Computed values

- carbon at the Σ3 (111) coherent twin boundary with a [11̄0] tilt axis in fcc iridium, interstitial impurity, 1.3 impurity atoms per nm²: r2SCAN (remark: the solute's site lies off the boundary plane) minimum C–Ir separation 2.03 Å, QTAIM (Bader) atomic charge of the C solute -0.67 e, GB expansion along the plane normal, referenced to the clean GB 0.06 Å